Computed values

A C atom (bonded to 3 H and N; C-N 1.45 Å; one of 2 alike) of intact adsorbed Hf(NEtMe)4 on fluorinated monoclinic HfO2(-111), with 18.3 F per nm² (coverage 0.76 per nm²) was studied in PBEsol ΔSCF on r2SCAN+rVV10 geometries (remark: not checked against measurements; the surface is metastable, as it has a lower form; a bond of the surface opens), where its C 1s binding-energy shift relative to gas-phase Hf(NEtMe)4 (C bonded to 3 H and N), averaged over 4 atoms of this kind equals 1.12 eV.
Within r2SCAN ΔSCF, interstitial Ag in 4H-SiC (P63mc) (4H polytype, charge +1, atom: C with 4 Si at 1.82 to 2.07 Å and 1 Ag at 2.11 Å, 2.1 Å from the defect) (remark: such values missed their lab check) is found to have a ΔEB(C 1s) relative to the same site in the perfect lattice of 0.68 eV, a C 1s core-level binding energy shift relative to the average over C sites in the perfect crystal of 0.65 eV, a C 1s BE shift due to initial-state effects, relative to the same lattice site in the pristine bulk of 1.00 eV and a final-state term of the C 1s CLS (referenced to the equivalent site in the defect-free bulk) of -0.32 eV.
Within HSE06 ΔSCF on r2SCAN+rVV10 geometries, a C atom (bonded to O, and to 2 N of the surface) of intact adsorbed CO on bare (101̄0)-oriented β-Si₃N₄ surface (coverage 0.76 per nm²) (remark: not checked against measurements; a bond of the surface opens; less sure, as electrons probably drifted into a level that the hole pulls down) is found to have a C 1s XPS chemical shift referenced to the C atom bonded to O in the free CO molecule of -2.34 eV.
Within HSE06 ΔSCF on r2SCAN+rVV10 geometries, a C atom (in C9H24HfN3; bonded to 2 H, N and C; one of 3 alike) of the adsorbed product of the step O-H* + Hf(NEtMe)4 → O-Hf(NEtMe)3* + HNEtMe on hydroxylated m-ZrO₂(1̄11) with 2.3 terminal OH, 2.3 bridging OH and 2.3 H₂O per nm² (coverage 0.75 per nm²) (remark: not checked against measurements; the product may have lower forms) is found to have a C 1s XPS peak shift in binding energy, referenced to C with bonds to 2 H, N and C in Hf(NEtMe)4 vapour of -0.82 eV.
Within r2SCAN ΔSCF on r2SCAN+rVV10 geometries, a C atom (in a molecule with no bond to the surface; bonded to 3 H and O) of intact adsorbed SiMe3(OMe) on Ru(0001) with one hcp-bound O atom per four top-layer Ru atoms (2×2 periodicity) (coverage 0.99 per nm²) (remark: not checked against measurements) is found to have a core-level C 1s binding-energy shift (relative to C bonded to 3 H and O in gaseous SiMe3(OMe), after adding the adsorbate-free surface's work function) of -0.79 eV, an initial-state part of the C 1s shift (relative to C bonded to 3 H and O in gaseous SiMe3(OMe), after adding the adsorbate-free surface's work function) of 1.34 eV and a final-state (screening) part of the C 1s shift (relative to C bonded to 3 H and O in gaseous SiMe3(OMe), after adding the adsorbate-free surface's work function) of -2.13 eV.
A C atom (in C2H4; bonded to H and C, and to 3 Ta of the surface) of reacted GaEt3 (split into C2H5Ga (on Ta), C2H5 (on Ta), C2H4 (on Ta) and H (on Ta)) on clean Ta(110) surface (coverage 0.81 per nm²) was studied in r2SCAN ΔSCF on r2SCAN+rVV10 geometries (remark: not checked against measurements; other products may be lower), where its core-level C 1s binding-energy shift (relative to C bonded to 2 H, C and Ga in gaseous GaEt3, after adding the adsorbate-free surface's work function) equals -1.12 eV, its initial-state part of the C 1s shift (relative to C bonded to 2 H, C and Ga in gaseous GaEt3, after adding the adsorbate-free surface's work function) equals 2.31 eV and its final-state (screening) part of the C 1s shift (relative to C bonded to 2 H, C and Ga in gaseous GaEt3, after adding the adsorbate-free surface's work function) equals -3.43 eV.
Within r2SCAN ΔSCF on r2SCAN+rVV10 geometries, a C atom (bonded to H, O and 2 C) of intact adsorbed AlMe2(OiPr) on clean W(110) surface (coverage 0.88 per nm²) (remark: not checked against measurements; at best metastable, as a reacted form is lower) is found to have a core-level C 1s binding-energy shift (relative to C bonded to H, O and 2 C in gaseous AlMe2(OiPr), after adding the adsorbate-free surface's work function) of -0.74 eV, an initial-state part of the C 1s shift (relative to C bonded to H, O and 2 C in gaseous AlMe2(OiPr), after adding the adsorbate-free surface's work function) of 1.62 eV and a final-state (screening) part of the C 1s shift (relative to C bonded to H, O and 2 C in gaseous AlMe2(OiPr), after adding the adsorbate-free surface's work function) of -2.36 eV.
A C atom (bonded to 3 H and N; C-N 1.48 Å; one of 2 alike) of intact adsorbed Ta(NMe2)5 on bare Pnma-NiSi(010) (shortest cell edge along b) (coverage 0.44 per nm²) was studied in RPBE ΔSCF on r2SCAN+rVV10 geometries (remark: not checked against measurements; the thin slab distorts; the surface is metastable, as it has a lower form; at best metastable, as a reacted form is lower), where its C 1s BE shift (adsorbate-free surface WF added, ref. C bonded to 3 H and N in PDMAT gas) equals -0.47 eV.
A C atom (bonded to H, 2 C and Ru; one of 9 alike) of intact adsorbed (benzene)(1,3-cyclohexadiene)ruthenium on dried amorphous SiO2, with strained, exposed Si and 1.4 free OH per nm² (coverage 0.69 per nm²) was studied in PBEsol ΔSCF on r2SCAN+rVV10 geometries (remark: not checked against measurements; one small patch, and a learned potential made the glass; the surface is metastable, as it has a lower form), where its core-level C 1s binding-energy shift (relative to C bonded to H, 2 C and Ru in gaseous Ru(C6H6)(chd), a mean over 9 such atoms) equals 1.98 eV.
A C atom (in C2H6N; bonded to 3 H and N; C-N 1.45 Å; one of 2 alike) of the adsorbed product of the step Hf(NMe2)3* → Hf(NMe2)2* + NMe2* (earlier: Hf(NMe2)4 dissociates at its bond to NMe2) on bare amorphous InGaZnO₄ substrate (coverage 0.86 per nm²) was studied in HSE06 ΔSCF on r2SCAN+rVV10 geometries (remark: not checked against measurements; one small patch, and a learned potential made the glass; the product may have lower forms), where its C 1s core-level shift (CLS) vs. C bonded to 3 H and N in gas-phase TDMAH, averaged over 8 such atoms equals 0.07 eV.
Within PBEsol ΔSCF on r2SCAN+rVV10 geometries, a C atom (in C12H27HfO3; bonded to 3 H and C; one of 9 alike) of reacted Hf(OtBu)4 (split into C12H27HfO3 (on O) and C4H9O (on Mo)) on Mo(110), with half a layer of O in threefold hollows (2×1) (coverage 0.55 per nm²) (remark: not checked against measurements; other products may be lower) is found to have a core-level C 1s binding-energy shift (relative to C bonded to 3 H and C in gaseous Hf(OtBu)4, after adding the adsorbate-free surface's work function) of -0.32 eV.
A C atom (bonded to 2 O, and to O of the surface) of intact adsorbed CO2 on (0001) face of wurtzite-structure ZnO after hydroxylation, carrying 5.6 OH bridges per nm² (coverage 0.92 per nm²) was studied in HSE06 ΔSCF on r2SCAN+rVV10 geometries (remark: not checked against measurements; the slab has an unscreened polarization field; a bond of the surface opens; less sure, as electrons probably drifted into a level that the hole pulls down), where its C 1s chemical shift referenced to the carbon atom bonded to 2 O in the free CO₂ molecule equals -5.48 eV.